Calculated properties

| crystal | symmetry | case | theory | remark | result | observed |
|---|---|---|---|---|---|---|
| CuTi2O2(PO4)2 | No. 14 | - | r2SCAN | - | shortest P–O distance 1.52 angstrom; shortest Ti–O distance 1.74 angstrom; shortest Cu–O distance 1.93 angstrom | - |
| AgHgPS4 | No. 7 | (10-1)-oriented surface, top layer half a plane of S, then S and AgHgP, from the bulk band edges | HSE06 | - | ionization energy 7.17 eV | - |
| beta-InSe | No. 194 | H in an interstitial position | r2SCAN+rVV10 with HSE06 band edges | - | ZPL energy for electron capture by the 0 charge state 0.74 eV; E_rel (e⁻ capture at q = 0) 0.27 eV; mean phonon energy Eph for capture of an electron by the 0 charge state 40 meV; lower bound on the Huang–Rhys factor S for electron capture in charge state 0 6.7; classical NMP barrier (e⁻ capture, initial charge state 0) 0.21 eV; luminescence band maximum for radiative capture of an electron by the defect with charge 0 0.47 eV | - |
| Y2MnFe | R3m | - | r2SCAN+rVV10 | - | shortest Mn–Fe distance 2.25 angstrom; shortest Y–Fe distance 2.98 angstrom; shortest Y–Mn distance 3.01 angstrom | - |
| orpiment (As2S3) | - | P substituting for S, at (0.17, 0.1, 0.15) on a 4e lattice site | HSE06 | - | transition level ε(+1/0) measured from the VBM 0.70 eV; transition level ε(+1/0) measured down from the CBM 2.02 eV; transition level ε(0/-1) measured from the VBM 1.32 eV; transition level ε(0/-1) measured down from the CBM 1.41 eV | - |
| ZnMn4O8 | No. 166 | (01-12)-oriented surface, top layer O, then Mn2O2 and, on the other side, top layer 2 O, then ZnMn2 | r2SCAN | - | surface energy γ̄ (mean of top and bottom surfaces) 0.73 J m-2; average tensile surface stress (τ11 + τ22)/2 2.8 N/m | - |
| CuS2O6F2 | No. 2 | - | HSE06 | - | theoretical band gap energy Eg of the free-standing monolayer 4.18 eV | - |
| CaCu3Rh4O12 | No. 204 | neutral vacancy on the Ca sublattice, Ca-rich limit | r2SCAN | Another defect let the crystal relax to a form that is 3 meV per atom lower, so the crystal may be unstable, though in a metal so small a gain may come from the sampling of k-points | defect formation energy 7.07 eV | - |
| β-Ga2O3 | No. 12 | Se substituting for O, 4i site at (0.16, 0, 0.61) | DD-RSH-CAM | further charges may be stable | transition level ε(+4/+2) measured from the VBM 2.27 eV; transition level ε(+4/+2) measured down from the CBM 3.46 eV; transition level ε(+2/0) measured from the VBM 2.71 eV; transition level ε(+2/0) measured down from the CBM 3.02 eV | - |
| double perovskite Sr2GdRuO6 | - | (10-1)-oriented surface, top layer O, then O and O, from the bulk band edges | HSE06 | - | electron affinity 3.79 eV | - |
| K4BeP2 | No. 166 | Ba substituting for K, 6c site (0, 0, 0.21), most favorable growth conditions for this defect | r2SCAN+rVV10 with HSE06 band edges | further charges may be stable | defect formation energy at the valence band maximum (q = +1) -1.06 eV; defect formation energy at the valence band maximum (q = 0) 0.75 eV | - |
| diamond cubic Si | No. 227 | N at a substitutional site complexed with Al at a substitutional site | HSE06 | shallow levels aren't counted | highest stable charge state 0 e; lowest stable charge state -1 e | - |
| delta-SrSiO3 | - | H in an interstitial position | r2SCAN with HSE06 band edges | - | transition level ε(+1/-1) measured from the VBM 4.15 eV; transition level ε(+1/-1) measured down from the CBM 2.04 eV | - |
| wurtzite GaN | P63mc | Al on Ga's site next to Be on Ga's site | r2SCAN | - | transition level ε(0/-1) measured from the VBM -0.05 eV | - |
| Zr5C3As2 | No. 166 | (10-11)-oriented surface, top layer Zr, then C, As, Zr and Zr | r2SCAN | - | electron work function 3.32 eV | - |
| AlPO4 | No. 180 | - | r2SCAN | - | energy above the hull (EAH) 14 meV/atom; cohesive energy of the solid 5.90 eV per atom; density 2.37 g/cm³ | AlPO4 (berlinite, P3121): density 2.65 g/cm³ |